First-principles data

When In4GeSb2Po [I-42m, No. 121] is calculated with r2SCAN+rVV10, the CIE 1976 lightness is 69, the CIE a* is 1, the CIELAB b* is 2 and the chroma (C*ab) is 3. We ran r2SCAN on BaIn4F12 [Im-3m] and found that its CIE 1976 lightness is 70, its CIE a* is 34, its CIELAB b* is 105 and its chroma (C*ab) is 110. We ran r2SCAN on RhThSi3 [I4mm, No. 107] and found that its CIE 1976 lightness is 78, its CIE a* is -1, its CIELAB b* is 3 and its chroma (C*ab) is 3. We ran r2SCAN+rVV10 on Y6AsTe3S2 [C2/m] and found that its CIE 1976 lightness is 65, its CIE a* is 4, its CIELAB b* is 16 and its chroma (C*ab) is 17.